Calculated properties

## ordered Ba₀.₇₅Sr₀.₂₅, (001) film, thickness ≈ 14 Å, indexed as {110} in the underlying cubic cell, Hg substituted for the outermost Ba
DFT (PBEsol) results
electronic density of states near the Fermi level (within about 0.2 eV): 1.303 states/eV per atom